DFT results

At the r2SCAN meta-GGA level, a freestanding NW (wire axis ∥ [100], D = 0.43 nm) of Ru2Si in Pnma (longitudinal transport at 300 K, one 6-atom Ru4Si2 unit per period) (remark: not checked against measurements; magnetic here, unlike the bulk, perhaps spuriously) shows a ballistic conductance at E − EF = -0.2 eV of 2.16 G₀, a ballistic conductance at E − EF = -0.1 eV of 1.54 G₀, a ballistic conductance at E − EF = +0.1 eV of 1.12 G₀ and a ballistic conductance at E − EF = +0.2 eV of 1.06 G₀.

At the r²SCAN + Boltzmann transport with a constant mean free path level, IrLuSn in P-62m (crystal structure from r2SCAN) (remark: this method missed its lab check; so anisotropic that a polycrystal's value can lie far from the mean) shows a 295 K Hall concentration (unsigned, from the mean Hall coefficient) of 1.47 ×10²² cm⁻³ and a μH(295 K) per nm of mean free path of 2.47 cm²/Vs.

At the RPBE level, an isolated Ni adatom on one pseudomorphic Ni layer grown on Co(0001) (remark: not checked against measurements; the added element's arrangement is assumed) shows a minimum activation energy for surface diffusion by hopping of 0.092 eV.

According to detailed balance with unit sticking on rev-vdW-DF2, SiHF3 on the Ni/Si-terminated (111) surface of NiSi (remark: this method missed its lab check on binding energies) has a log10(k_des/s⁻¹) at 200 °C of 13.1, a log10(k_des/s⁻¹) at 300 °C of 13.3 and a log10(k_des/s⁻¹) at 400 °C of 13.5.

At the detailed balance with unit sticking on rev-vdW-DF2 level, adsorbed SiI4 on Si-terminated Mo5Si3(110) (remark: this method missed its lab check on binding energies) shows a log10(k_des/s⁻¹) at 200 °C of -10.9, a log10(k_des/s⁻¹) at 300 °C of -6.0 and a log10(k_des/s⁻¹) at 400 °C of -2.6.

According to HSE06 + Boltzmann transport with a constant mean free path, titanium beryllide (TiBe12) in I4/mmm (crystal structure from r2SCAN) (remark: the same calculation in r2SCAN missed its lab check; so anisotropic that a polycrystal's value can lie far from the mean) has a low-field Hall coefficient R0 for H ∥ a at T = 295 K of 1.54 ×10⁻¹⁰ m³/C, an ordinary part of the weak-field Hall coefficient at 295 K for H//c (RH < 0 if electron-like) of 6.13 ×10⁻¹⁰ m³/C and a low-field ordinary Hall constant at 295 K, averaged over field directions (positive if hole-like) of 3.07 ×10⁻¹⁰ m³/C.

At the r²SCAN+rVV10 on rescaled rev-vdW-DF2 geometries level, As substituting for one Ir atom in the first layer of the Ir(111) surface (relaxed As position: off-site) (remark: the same calculation in rev-vdW-DF2 missed its lab check on pure metals) shows a ΔE_sub (As from AsH3(g) − 3/2 H2(g), Ir to Ir(s)) of -0.89 eV and a solute segregation energy (zero at the corresponding site 4.4 Å deep, negative where this site is more stable) of -1.91 eV.

According to rev-vdW-DF2, CH3NH on the Co/Si-terminated (110) surface of CoSi2 has an adsorbate net charge from Bader charge analysis of -0.77 e, a work function change upon adsorption at one adsorbate per 1.21 nm² of -0.55 eV and a highest harmonic wavenumber of the adsorbate of 3271 cm^-1.